DFT results

At the PET-MAD-S 1.6 (machine-learned potential) level, CaRuB (P4/nmm) shows a C44 of 22.99 GPa and a Hill-averaged Poisson ratio of 0.182.

At the DFT (PBEsol) level, the indium(I) sulfide (10-10) surface (P31m) (11.4 Å thick film) shows a work function Φ of 4.1 eV.

At the r2SCAN meta-GGA level, a neutral Al-on-Cu antisite in Ti4CuAl (P4/mmm) (24-atom cell, from the pure elements) shows an E_f of -0.4 eV.

At the r2SCAN+SOC level, substitutional niobium on the aluminum site (Nb_Al) (site 1 of 2) in D022 tantalum trialuminide (substituted fraction x = 1/27) shows an electronic density of states near the Fermi level (within about 0.4 eV) of 0.242 states/eV per atom.

At the vdW-DF2 level, Ag2BiSbO2S2 (Imma) (remark: doubtful: it includes the strain energy of another functional's geometry) shows a heat of formation of -0.6 eV/atom.

At the DFT (PBEsol) level, the SrPd2Al (010) surface (Pmmn) (6.9 Å thick film) (remark: doubtful) shows an electronic density of states near the Fermi level (within about 0.2 eV) of 0.365 states/eV per atom.

At the r2SCAN+SOC level, substitutional sodium on the molybdenum site (Na_Mo) (site 1 of 2) in molybdenum mononitride (P63/mmc) (x_Na = 6.25%) shows an electronic density of states near the Fermi level (within about 0.4 eV) of 0.357 states/eV per atom.

At the r2SCAN meta-GGA level, Ge2Si5 (I-4m2) shows a lattice constant a of 3.895 Å and a cell parameter along the c axis of 38.46 Å.